Formula, Symmetry, Case, Theory, Remark, Result
BaPdS2, Cmcm, electrons, HSE06+SOC, -, highest power factor over relaxation time (300 K) 17 ×10¹⁰ W/(m K² s); highest power factor over relaxation time (600 K) 39 ×10¹⁰ W/(m K² s); highest power factor over relaxation time (900 K) 55 ×10¹⁰ W/(m K² s)
YTiO3F, No. 12, p-type carriers, r2SCAN+SOC, -, highest power factor over relaxation time (300 K) 20 ×10¹⁰ W/(m K² s); highest power factor over relaxation time (600 K) 24 ×10¹⁰ W/(m K² s); highest power factor over relaxation time (900 K) 23 ×10¹⁰ W/(m K² s)
CaBi2Te4, No. 166, electron transport, r2SCAN+SOC, "The undoped crystal's own electrons and holes change the coefficient by 10 μV/K or more up to 10¹⁸ per cm³ at 300 K, up to 10¹⁹ at 600 K and up to 10¹⁹ at 900 K, and the second set's often at heavier doping and lower temperature too. Those values hang on the gap, and on giving electrons and holes the same relaxation time. r2SCAN usually makes a gap too narrow. HSE06 gives these bands a gap of 0.16 eV", "highest power factor over relaxation time (with a coefficient of at least 100 microvolt per K, 300 K) 1.5 ×10¹⁰ W/(m K² s); highest power factor over relaxation time (with a coefficient of at least 100 microvolt per K, 600 K) 4.1 ×10¹⁰ W/(m K² s); highest power factor over relaxation time (with a coefficient of at least 100 microvolt per K, 900 K) 15 ×10¹⁰ W/(m K² s)"
Ca2HfS4, No. 65, p-type carriers, HSE06+SOC, -, "highest power factor over relaxation time (with a coefficient of at least 100 microvolt per K, 300 K) 10 ×10¹⁰ W/(m K² s)"
Dion–Jacobson perovskite RbSr2Nb3O10, -, electron transport, r2SCAN+SOC, -, highest power factor over relaxation time (300 K) 3.9 ×10¹⁰ W/(m K² s); highest power factor over relaxation time (600 K) 7.5 ×10¹⁰ W/(m K² s); highest power factor over relaxation time (900 K) 12 ×10¹⁰ W/(m K² s)
ordered Cd0.5Zn0.5SnAs2, No. 82, p-type carriers, HSE06+SOC, -, highest power factor over relaxation time (300 K) 7.9 ×10¹⁰ W/(m K² s); highest power factor over relaxation time (600 K) 28 ×10¹⁰ W/(m K² s); highest power factor over relaxation time (900 K) 54 ×10¹⁰ W/(m K² s)
ThRhSb, No. 216, electron transport, HSE06+SOC, -, highest power factor over relaxation time (300 K) 19 ×10¹⁰ W/(m K² s); highest power factor over relaxation time (600 K) 54 ×10¹⁰ W/(m K² s); highest power factor over relaxation time (900 K) 93 ×10¹⁰ W/(m K² s)
CuZn3InS5, P1, holes, HSE06+SOC, -, "highest power factor over relaxation time (with a coefficient of at least 100 microvolt per K, 300 K) 7.9 ×10¹⁰ W/(m K² s)"
ordered Sr0.25Ca0.75TiO3, No. 6, p-type carriers, HSE06+SOC, -, highest power factor over relaxation time (300 K) 22 ×10¹⁰ W/(m K² s); highest power factor over relaxation time (600 K) 45 ×10¹⁰ W/(m K² s); highest power factor over relaxation time (900 K) 54 ×10¹⁰ W/(m K² s)
L12 YAl3, Pm-3m, electrons, r2SCAN+SOC, "The undoped crystal's own electrons and holes change the coefficient by 10 μV/K or more up to 10²¹ per cm³ at 300 K, up to 10²¹ at 600 K and up to 10²¹ at 900 K, and the second set's often at heavier doping and lower temperature too. Those values hang on the overlap, and on giving electrons and holes the same relaxation time. r2SCAN can close a real gap. HSE06 gives these bands no gap", highest power factor over relaxation time (600 K) 0.011 ×10¹⁰ W/(m K² s); highest power factor over relaxation time (900 K) 0.16 ×10¹⁰ W/(m K² s)
KMg(NH)(NH2), No. 62, p-type carriers, r2SCAN+SOC, -, highest power factor over relaxation time (300 K) 18 ×10¹⁰ W/(m K² s); highest power factor over relaxation time (600 K) 23 ×10¹⁰ W/(m K² s); highest power factor over relaxation time (900 K) 25 ×10¹⁰ W/(m K² s)
ordered CuGaTe1.5S0.5, No. 5, p-type carriers, HSE06+SOC, -, "highest power factor over relaxation time (with a coefficient of at least 100 microvolt per K, 300 K) 5.6 ×10¹⁰ W/(m K² s); highest power factor over relaxation time (with a coefficient of at least 100 microvolt per K, 600 K) 21 ×10¹⁰ W/(m K² s)"
6R-PbI2, R-3m, electrons, HSE06+SOC, -, highest power factor over relaxation time (300 K) 5.8 ×10¹⁰ W/(m K² s); highest power factor over relaxation time (600 K) 13 ×10¹⁰ W/(m K² s); highest power factor over relaxation time (900 K) 19 ×10¹⁰ W/(m K² s)
TlIO3 (thallous iodate), No. 160, p-type carriers, r2SCAN+SOC, -, highest power factor over relaxation time (300 K) 5.7 ×10¹⁰ W/(m K² s); highest power factor over relaxation time (600 K) 24 ×10¹⁰ W/(m K² s); highest power factor over relaxation time (900 K) 39 ×10¹⁰ W/(m K² s)
ordered Hg0.25Cd0.75Te, No. 215, electron transport, r2SCAN+SOC, "The undoped crystal's own electrons and holes change the coefficient by 10 μV/K or more up to 10¹⁸ per cm³ at 900 K, and the second set's often at heavier doping and lower temperature too. Those values hang on the gap, and on giving electrons and holes the same relaxation time. r2SCAN usually makes a gap too narrow. HSE06 gives these bands a gap of 0.82 eV", "highest power factor over relaxation time (with a coefficient of at least 100 microvolt per K, 300 K) 0.87 ×10¹⁰ W/(m K² s); highest power factor over relaxation time (with a coefficient of at least 100 microvolt per K, 600 K) 2.5 ×10¹⁰ W/(m K² s); highest power factor over relaxation time (with a coefficient of at least 100 microvolt per K, 900 K) 5.8 ×10¹⁰ W/(m K² s)"
CdO (cadmium(II) oxide), No. 156, electron transport, HSE06+SOC, -, highest power factor over relaxation time (300 K) 1.6 ×10¹⁰ W/(m K² s); highest power factor over relaxation time (600 K) 4.4 ×10¹⁰ W/(m K² s); highest power factor over relaxation time (900 K) 8.0 ×10¹⁰ W/(m K² s)
LaIr4B4, No. 86, p-type carriers, HSE06+SOC, -, highest power factor over relaxation time (300 K) 0.34 ×10¹⁰ W/(m K² s); highest power factor over relaxation time (600 K) 0.71 ×10¹⁰ W/(m K² s); highest power factor over relaxation time (900 K) 1.9 ×10¹⁰ W/(m K² s)
ZnO, P63mc, holes, r2SCAN+SOC, "The undoped crystal's own electrons and holes change the coefficient by 10 μV/K or more up to 10¹⁸ per cm³ at 900 K, and the second set's often at heavier doping and lower temperature too. Those values hang on the gap, and on giving electrons and holes the same relaxation time. r2SCAN usually makes a gap too narrow. HSE06 gives these bands a gap of 2.43 eV", highest power factor over relaxation time (300 K) 11 ×10¹⁰ W/(m K² s); highest power factor over relaxation time (600 K) 29 ×10¹⁰ W/(m K² s); highest power factor over relaxation time (900 K) 47 ×10¹⁰ W/(m K² s)
BaCu2O2, No. 141, electron transport, HSE06+SOC, -, highest power factor over relaxation time (300 K) 2.9 ×10¹⁰ W/(m K² s); highest power factor over relaxation time (600 K) 8.2 ×10¹⁰ W/(m K² s); highest power factor over relaxation time (900 K) 15 ×10¹⁰ W/(m K² s)
Rb6OBr4, No. 167, electron transport, HSE06+SOC, -, highest power factor over relaxation time (300 K) 2.6 ×10¹⁰ W/(m K² s); highest power factor over relaxation time (600 K) 7.0 ×10¹⁰ W/(m K² s); highest power factor over relaxation time (900 K) 13 ×10¹⁰ W/(m K² s)
BaAl2Si2, Pnma, holes, r2SCAN+SOC, "The undoped crystal's own electrons and holes change the coefficient by 10 μV/K or more up to 10²⁰ per cm³ at 300 K, up to 10²⁰ at 600 K and up to 10²¹ at 900 K, and the second set's often at heavier doping and lower temperature too. Those values, of which some even have their sign reversed, hang on the overlap, and on giving electrons and holes the same relaxation time. r2SCAN can close a real gap. HSE06 gives these bands no gap", highest power factor over relaxation time (300 K) 5.2 ×10¹⁰ W/(m K² s); highest power factor over relaxation time (600 K) 12 ×10¹⁰ W/(m K² s); highest power factor over relaxation time (900 K) 21 ×10¹⁰ W/(m K² s)
Ag2SnTe2Se, No. 36, electron transport, r2SCAN+SOC, "The undoped crystal's own electrons and holes change the coefficient by 10 μV/K or more up to 10¹⁸ per cm³ at 300 K, up to 10¹⁹ at 600 K and up to 10¹⁹ at 900 K, and the second set's often at heavier doping and lower temperature too. Those values hang on the gap, and on giving electrons and holes the same relaxation time. r2SCAN usually makes a gap too narrow. HSE06 gives these bands a gap of 0.37 eV", "highest power factor over relaxation time (with a coefficient of at least 100 microvolt per K, 300 K) 0.86 ×10¹⁰ W/(m K² s); highest power factor over relaxation time (with a coefficient of at least 100 microvolt per K, 600 K) 12 ×10¹⁰ W/(m K² s)"
Na2GeTeO6, No. 163, p-type carriers, r2SCAN+SOC, "The holes are so heavy that they may hop rather than move in bands, which the calculation assumes", highest power factor over relaxation time (300 K) 9.6 ×10¹⁰ W/(m K² s); highest power factor over relaxation time (600 K) 9.4 ×10¹⁰ W/(m K² s); highest power factor over relaxation time (900 K) 9.4 ×10¹⁰ W/(m K² s)
cobalt triantimonide skutterudite, -, p-type carriers, HSE06+SOC, -, highest power factor over relaxation time (300 K) 15 ×10¹⁰ W/(m K² s); highest power factor over relaxation time (600 K) 33 ×10¹⁰ W/(m K² s); highest power factor over relaxation time (900 K) 45 ×10¹⁰ W/(m K² s)